HfNb₆Sn₆ (#191) / r2SCAN / interband ε2 (0.5 eV) 47 / interband ε2 (0.75 eV) 50 / interband ε2 (1 eV) 38 / interband ε2 (1.25 eV) 31 / interband ε2 (1.5 eV) 30 / interband ε2 (2 eV) 21
Sr₂Mg₆RhIr (#225) / r2SCAN / interband ε2 (0.5 eV) 7.8 / interband ε2 (0.75 eV) 10 / interband ε2 (1 eV) 4.5 / interband ε2 (1.25 eV) 3.5 / interband ε2 (1.5 eV) 4.2 / interband ε2 (2 eV) 12
ordered Ta₀.₅Nb₀.₅Mo₃ (#123) / r2SCAN / interband ε2 (3 eV) 21 / interband ε2 (5 eV) 21
BaRu₂Al₉ (#191) / r2SCAN / interband ε2 (3 eV) 16 / interband ε2 (5 eV) 7.9
CaAg₂As₂ (#139) / r2SCAN / interband ε2 (0.5 eV) 43 / interband ε2 (0.75 eV) 19 / interband ε2 (1 eV) 14 / interband ε2 (1.25 eV) 15 / interband ε2 (1.5 eV) 14 / interband ε2 (2 eV) 13
CoGe₄ (#139) / r2SCAN / interband ε2 (0.5 eV) 60 / interband ε2 (0.75 eV) 49 / interband ε2 (1 eV) 49 / interband ε2 (1.25 eV) 35 / interband ε2 (1.5 eV) 24 / interband ε2 (2 eV) 21
Sr₃PdAl₃Si₂ (#189) / r2SCAN / interband ε2 (3 eV) 13 / interband ε2 (5 eV) 5.4
Ti₂MnIr (#225) / r2SCAN / interband ε2 (3 eV) 29 / interband ε2 (5 eV) 14
Pt₄Zn (#87) / r2SCAN / interband ε2 (0.5 eV) 88 / interband ε2 (0.75 eV) 61 / interband ε2 (1 eV) 46 / interband ε2 (1.25 eV) 47 / interband ε2 (1.5 eV) 49 / interband ε2 (2 eV) 38
Ca2Cu4AuGe3 (P-4m2) / r2SCAN / interband ε2 (3 eV) 7.3 / interband ε2 (5 eV) 6.2
Zr₂NiSi (#38) / r2SCAN / interband ε2 (0.5 eV) 38 / interband ε2 (0.75 eV) 41 / interband ε2 (1 eV) 36 / interband ε2 (1.25 eV) 32 / interband ε2 (1.5 eV) 28 / interband ε2 (2 eV) 20
La₂RuRh₃ (#194) / r2SCAN / interband ε2 (0.5 eV) 50 / interband ε2 (0.75 eV) 63 / interband ε2 (1 eV) 62 / interband ε2 (1.25 eV) 48 / interband ε2 (1.5 eV) 41 / interband ε2 (2 eV) 30
CoNiCuSi (#216) / r2SCAN / interband ε2 (0.5 eV) 32 / interband ε2 (0.75 eV) 23 / interband ε2 (1 eV) 28 / interband ε2 (1.25 eV) 32 / interband ε2 (1.5 eV) 28 / interband ε2 (2 eV) 14
Ca₂Ni₂Ir (#15) / r2SCAN / interband ε2 (0.5 eV) 41 / interband ε2 (0.75 eV) 33 / interband ε2 (1 eV) 30 / interband ε2 (1.25 eV) 26 / interband ε2 (1.5 eV) 25 / interband ε2 (2 eV) 16
Sr2Mg15Ag2 (R-3m) / r2SCAN / interband ε2 (0.5 eV) 114 / interband ε2 (0.75 eV) 69 / interband ε2 (1 eV) 38 / interband ε2 (1.25 eV) 28 / interband ε2 (1.5 eV) 28 / interband ε2 (2 eV) 14
Ca₂PdGa (#160) / r2SCAN+rVV10 / interband ε2 (0.5 eV) 86 / interband ε2 (0.75 eV) 25 / interband ε2 (1 eV) 14 / interband ε2 (1.25 eV) 16 / interband ε2 (1.5 eV) 8.7 / interband ε2 (2 eV) 5.1
Zr₃Co₂Zn₃ (#189) / r2SCAN / interband ε2 (0.5 eV) 88 / interband ε2 (0.75 eV) 60 / interband ε2 (1 eV) 39 / interband ε2 (1.25 eV) 26 / interband ε2 (1.5 eV) 26 / interband ε2 (2 eV) 24
Y₂PtGe₆ (#38) / r2SCAN / interband ε2 (0.5 eV) 59 / interband ε2 (0.75 eV) 49 / interband ε2 (1 eV) 41 / interband ε2 (1.25 eV) 33 / interband ε2 (1.5 eV) 28 / interband ε2 (2 eV) 22
Zr₂Cu₂Al₃ (#63) / r2SCAN / interband ε2 (0.5 eV) 46 / interband ε2 (0.75 eV) 47 / interband ε2 (1 eV) 39 / interband ε2 (1.25 eV) 33 / interband ε2 (1.5 eV) 30 / interband ε2 (2 eV) 16
AgGa₃Al₆ (#36) / r2SCAN / interband ε2 (0.5 eV) 297 / interband ε2 (0.75 eV) 177 / interband ε2 (1 eV) 110 / interband ε2 (1.25 eV) 72 / interband ε2 (1.5 eV) 48 / interband ε2 (2 eV) 26
Sc₃Mg₂Zn₂ (#12) / r2SCAN / interband ε2 (0.5 eV) 69 / interband ε2 (0.75 eV) 36 / interband ε2 (1 eV) 29 / interband ε2 (1.25 eV) 25 / interband ε2 (1.5 eV) 21 / interband ε2 (2 eV) 16
Ag₈InGa₂ (#12) / r2SCAN / interband ε2 (3 eV) 7.1 / interband ε2 (5 eV) 3.5
Y₅Sc₄ (#139) / r2SCAN / interband ε2 (3 eV) 8.7 / interband ε2 (5 eV) 3.9
BaAuSb (#109) / r2SCAN+rVV10 / interband ε2 (0.5 eV) 4.2 / interband ε2 (0.75 eV) 4.6 / interband ε2 (1 eV) 6.0 / interband ε2 (1.25 eV) 12 / interband ε2 (1.5 eV) 14 / interband ε2 (2 eV) 22